Computed values

Crystal, Symmetry, Theory, Remark, Formation energy referenced to the P-6m2 phases of Ba2Ga3Si and Ba2In3Si [meV/atom]
Ga3In3Ba4Si2, "Imm2, orthorhombic", vdW-DF2, doubtful: the cell and its end members may not have kept one structure, -4.932